Calculated properties

formula  space group  case  theory  remark  result
Zr3Pd2Al  P4/mmm  -  PET-MAD-S 1.6 (machine-learned potential)  doubtful: it relaxed to a cell whose proportions differ from the given one's by over 8%  elastic constant C44 54.58 GPa; Poisson's ratio (Hill average) 0.388; longitudinal speed of sound in a polycrystal 4.462 km/s; transverse speed of sound in a polycrystal 1.912 km/s; elastic Debye temperature 242.7 K
PtNi₂Cu₅  #139  -  r²SCAN  -  lowest optical phonon at the zone centre (negative if imaginary) 106.8 cm⁻¹
NiTeO2  R-3m  C substituting for O, 1 in 16  HSE06  -  net spin moment of the cell 2.06 μB; largest spin moment on one atom 1.729 μB
Sc₂Mn₃Al  #166  -  PBEsol  -  density of states within about 0.4 eV of the Fermi level 0.984 states/eV per atom